Computed values

| crystal | case | method | remark | result |
|---|---|---|---|---|
| reaction Rh(acac)* → Rh(CH3C(O)CC(CH3)O)* + H* on Al/Rh-terminated RhAl(110) | acac: acetylacetonate | optB88-vdW//rev-vdW-DF2 | the same calculation in rev-vdW-DF2 missed its lab check | activation energy from the adsorbed reactant 0.80 eV |
| bond scission of adsorbed C2H5 that gives C2H4* and H* on rhodium (211) | - | rev-vdW-DF2 | this method missed its lab check | activation energy from the adsorbed reactant 0.16 eV |
| the reaction SiClN(CH3)2* → SiN(CH3)2* + Cl* on Si-terminated C49-TiSi2(021) (axes a < c < b) | - | rev-vdW-DF2 | this method missed its lab check | activation energy from the adsorbed reactant 0.56 eV |
| the reaction Mo(CH2CHCH2)(Cp)* → Mo(CH2CHCH2)* + (Cp)* on Mo(110) | - | r²SCAN+rVV10//rev-vdW-DF2 | the same calculation in rev-vdW-DF2 missed its lab check; close to its periodic image, so may depend on the cell's size; DFT didn't follow the whole path | activation energy from the adsorbed reactant 1.00 eV |
| surface reaction CH3N(CH3)CH2C(CH2)O* → CH3N(CH3)CHC(CH2)O* + H* on the Ni-terminated δ-Ni2Si(100) surface (axes b < a < c) | - | rev-vdW-DF2 | this method missed its lab check | activation energy from the adsorbed reactant 1.15 eV |
| the reaction WOI4* → WI4* + O* on Si-terminated tetragonal WSi2(112) | - | r²SCAN+rVV10//rev-vdW-DF2 | the same calculation in rev-vdW-DF2 missed its lab check; the surface itself rearranges; only an estimate, as no saddle converged | activation energy from the adsorbed reactant 0.74 eV; apparent activation energy relative to the gas-phase reactant -3.37 eV |
| SiBr2N(CH3)2_ads → SiBrN(CH3)2_ads + Br_ads on silicon-terminated tetragonal MoSi2(112) | - | optB88-vdW//rev-vdW-DF2 | the same calculation in rev-vdW-DF2 missed its lab check | activation energy from the adsorbed reactant 0.11 eV |
| splitting of adsorbed SiIN(C(CH3)(NCH3))(CH3) into surface-bound SiI and N,N'-dimethylacetamidinate fragments on the NiSi(111) face terminated by both nickel and silicon | Me-amd: N,N'-dimethylacetamidinate | rev-vdW-DF2 | this method missed its lab check; the surface itself rearranges; a lower path, on which other bonds change too, may exist | activation energy from the adsorbed reactant 0.49 eV |
| bond scission of adsorbed CH2NH that gives CHNH* and H* on cobalt (0001) | - | optB88-vdW//rev-vdW-DF2 | the same calculation in rev-vdW-DF2 missed its lab check | activation energy from the adsorbed reactant 0.26 eV; apparent activation energy relative to the gas-phase reactant -1.15 eV |
| CH3 transfer from adsorbed Al(Me-amd)(CH3) to the Al/Sc-terminated Al3Sc(111) surface to form adsorbed Al(Me-amd) | Me-amd: N,N'-dimethylacetamidinate | r²SCAN+rVV10//rev-vdW-DF2 | the same calculation in rev-vdW-DF2 missed its lab check | activation energy from the adsorbed reactant 1.07 eV |
| SiClOCH3* dissociation to CH3O* + SiCl* on TaSi2(10-12)-Si | - | rev-vdW-DF2 | this method missed its lab check | activation energy from the adsorbed reactant 0.07 eV |
| CCHCHCC* dissociation to CHCHC* + C2* on RuAl(100)-Al | - | optB88-vdW//rev-vdW-DF2 | the same calculation in rev-vdW-DF2 missed its lab check | activation energy from the adsorbed reactant 0.99 eV |
| bond scission of adsorbed CHCHCHC that gives CCHCHC* and H* on iridium (211) | - | r²SCAN+rVV10//rev-vdW-DF2 | the same calculation in rev-vdW-DF2 missed its lab check; the barrier may be far too high, as the path may not begin at the reactant's lowest pose | activation energy from the adsorbed reactant 0.64 eV |
| HF* → F* + H* on Si-terminated CoSi2(111) | - | optB88-vdW//rev-vdW-DF2 | the same calculation in rev-vdW-DF2 missed its lab check | activation energy from the adsorbed reactant 0.36 eV; apparent activation energy relative to the gas-phase reactant 0.11 eV |
| conversion of Ta(NH2)F* to Ta(HF)(NH)* on N-terminated ε-TaN(10-11) | - | r²SCAN+rVV10//rev-vdW-DF2 | the same calculation in rev-vdW-DF2 missed its lab check | activation energy from the adsorbed reactant 2.63 eV |
| the reaction SiF2CH3* → CH3* + SiF2* on W(110) | - | r²SCAN+rVV10//rev-vdW-DF2 | the same calculation in rev-vdW-DF2 missed its lab check | activation energy from the adsorbed reactant 0.58 eV |